{"formula": "NaLi2AsO4", "sg": "Pmn21", "xc": "HSE06 hybrid DFT", "lattice constant a [Å]": 6.941, "lattice constant b [Å]": 5.246, "lattice constant c [Å]": 5.064, "density [g/cm³]": 3.166, "mean distance to the nearest neighbour [Å]": 1.826, "shortest distance between two atoms [Å]": 1.684}
{"formula": "RhTi3Zn2", "sg": "P4mm, No. 99", "case": "(110) surface, 6.6 Å thick layer", "xc": "GGA-PBEsol", "surface energy [J/m²]": 1.98}
{"formula": "AlAuPd2", "sg": "P4/mmm, No. 123", "case": "Cd_{Pd}, substitution level 1/16", "xc": "mBEEF", "density of states within about 0.4 eV of the Fermi level [states/eV per atom]": 0.314}
{"formula": "Co3Ru2", "case": "slab cut parallel to the (100) plane, approx. thickness: 11 Å, orientation: {211} (parent cubic basis), substitution: Cu for outermost Ru", "xc": "HISS", "calculated band gap [eV]": 0.00}
{"formula": "O12Sc6Te", "sg": "R-3, No. 148", "case": "(11-20) surface, 9.2 Å thick layer", "xc": "r2SCAN meta-GGA", "ionization potential [eV]": 5.46}
{"formula": "AlGeY", "sg": "I4/mmm, No. 139", "case": "V_{Y} (q = 0), 30-atom supercell", "xc": "r2SCAN+rVV10", "density of states within about 0.4 eV of the Fermi level [states/eV per atom]": 0.358}
{"formula": "Co4NiPt3", "sg": "Immm, No. 71", "case": "(010) surface, 7.5 Å thick layer", "xc": "GGA-PBEsol", "density of states within about 0.2 eV of the Fermi level [states/eV per atom]": 1.257, "spin polarisation near the Fermi level [%]": -65.13, "largest spin moment on one atom [μB]": 2.000}
{"formula": "CN3Zr4", "sg": "P-3m1, No. 164", "case": "(11-20) surface, 8.0 Å thick layer", "xc": "HSE06 hybrid DFT", "remark": "doubtful: it includes the strain energy of another functional's geometry", "surface energy [J/m²]": 2.77}
{"formula": "As4Ca2Cu3Ni", "sg": "P-4m2, No. 115", "case": "V_{Cu} (q = 0) (5-fold site), vs. pure elements, 30 atoms/cell", "xc": "r2SCAN+SOC", "remark": "doubtful: it includes the strain energy of another functional's geometry", "defect formation energy [eV]": 0.20}
{"formula": "Br6CuMn", "sg": "C2/m, No. 12", "case": "V_{Br} (q = 0) (site 2 of 2), vs. pure elements, 24 atoms/cell", "xc": "GAM", "remark": "doubtful: it includes the strain energy of another functional's geometry", "defect formation energy [eV]": -0.31}
{"formula": "Sc2TiZn3", "sg": "P4/mmm, No. 123", "xc": "SOGGA", "density of states within about 0.2 eV of the Fermi level [states/eV per atom]": 0.964}
{"formula": "B6TaTi2", "sg": "P-31m, No. 162", "xc": "r2SCAN+SOC", "density of states within about 0.4 eV of the Fermi level [states/eV per atom]": 0.213}
{"formula": "Ti4NbGe3", "sg": "I4/mcm", "case": "(101) surface, 4.5 Å film", "xc": "HSE06 hybrid DFT", "work function [eV]": 3.91}
{"formula": "Mo4V3", "sg": "I4/mmm, No. 139", "xc": "GGA-PBEsol", "lowest optical phonon at the zone centre (negative if imaginary) [cm⁻¹]": 76.99}
{"formula": "Hg3SSe2", "sg": "Cc, No. 9", "case": "(010) surface, 6.4 Å thick layer", "xc": "GGA-PBEsol", "ionization potential [eV]": 5.31}
{"formula": "GeHf2", "sg": "I4/mcm, No. 140", "xc": "rev-vdW-DF2", "density of states within about 0.4 eV of the Fermi level [states/eV per atom]": 0.409}
{"formula": "Ca2GaGe4Ni3", "sg": "P-4m2, No. 115", "xc": "GGA-PBEsol", "density of states within about 0.4 eV of the Fermi level [states/eV per atom]": 0.451}
{"formula": "SSeW", "case": "two-dimensional crystal", "xc": "DFT-LDA", "electron affinity [eV]": 3.87}
{"formula": "CN2NbTa2", "sg": "Cm, No. 8", "case": "V_{N} (q = 0) (next to 4 Nb and 2 Ta), vs. pure elements, 36 atoms/cell", "xc": "PET-OMAD-S (machine-learned potential)", "defect formation energy [eV]": 3.88}
{"formula": "La3Ni4Si2", "sg": "C2/m", "case": "(010) surface, 8.0 Å film", "xc": "r2SCAN meta-GGA", "surface energy [J/m²]": 1.42}
{"formula": "Ga2In3Te5", "sg": "C2/m, No. 12", "case": "In_{Te} (q = 0) (site 1 of 3), vs. pure elements, 30 atoms/cell", "xc": "DFT-LDA", "remark": "doubtful: it includes the strain energy of another functional's geometry", "defect formation energy [eV]": 0.69}
{"formula": "Mg2MnSe3", "sg": "Imm2", "case": "(100) surface, 4.2 Å film", "xc": "HSE12", "remark": "not the ground state", "calculated band gap [eV]": 3.70}
{"formula": "YB2C2", "sg": "I4/mcm", "case": "(101) surface, 10.6 Å film", "xc": "GGA-PBEsol", "density of states within about 0.2 eV of the Fermi level [states/eV per atom]": 0.184}
{"formula": "Al6As5Sb", "sg": "C222", "case": "neutral As vacancy (site 2 of 3), 24-atom cell", "xc": "vdW-DF-cx", "remark": "doubtful", "net spin moment of the cell [μB]": 0.426, "largest spin moment on one atom [μB]": 0.030}
{"formula": "Pd4W", "sg": "I4/m, No. 87", "case": "(001) surface, 9.6 Å thick layer", "xc": "r2SCAN+SOC", "remark": "doubtful: it includes the strain energy of another functional's geometry", "surface energy [J/m²]": 2.28}
{"formula": "HfS6VZr", "sg": "R3, No. 146", "xc": "PBEsol+DMFT", "largest lasting moment of a d shell in the paramagnet [μB]": 1.048, "largest instantaneous moment of a d shell [μB]": 1.897, "mass enhancement of the quasiparticles": 1.953}
{"formula": "Bi2Li3Nd", "sg": "P-3m1, No. 164", "xc": "HSE06 hybrid DFT", "density of states within about 0.2 eV of the Fermi level [states/eV per atom]": 0.625, "spin polarisation near the Fermi level [%]": 72.55, "largest spin moment on one atom [μB]": 3.483}
{"formula": "HfWN", "sg": "P3m1", "case": "(11-20) surface, 6.2 Å film", "xc": "r2SCAN+D3(BJ)", "surface energy [J/m²]": 2.85}
{"formula": "Ga3Hf4Pt", "sg": "Pmm2, No. 25", "case": "Ga_{Pt} (q = 0), 32-atom supercell", "xc": "DFT-LDA", "density of states within about 0.4 eV of the Fermi level [states/eV per atom]": 0.624}
{"formula": "Al4Rh3", "sg": "R-3m, No. 166", "case": "V_{Al} (q = 0) (13-fold site), 28-atom supercell", "xc": "r2SCAN+SOC", "density of states within about 0.4 eV of the Fermi level [states/eV per atom]": 0.424}
{"formula": "Co5Cu2", "sg": "P3m1", "xc": "EAM (force field)", "shear modulus (Hill average) [GPa]": 62.53, "Young's modulus (Hill average) [GPa]": 166.0, "elastic constant C11 [GPa]": 247.3, "elastic constant C12 [GPa]": 136.7, "elastic constant C13 [GPa]": 93.07, "elastic constant C33 [GPa]": 302.7}
{"formula": "rutile-type MoO2", "xc": "r2SCAN meta-GGA", "density of states within about 0.2 eV of the Fermi level [states/eV per atom]": 0.308}